complex of one oxygen vacancy and 2 hydrogen atoms near the a-Al₂O₃/a-InGaZnO₄ interface, within non-crystalline InGaZnO₄, 0.7 Å from interface no. 2 / HSE06 (remark: one site in one model; shallow levels aren't counted; the passivant doesn't stay bonded at the defect; its depth differs with its charge) / stable charge across the gap of amorphous InGaZnO4: 4 e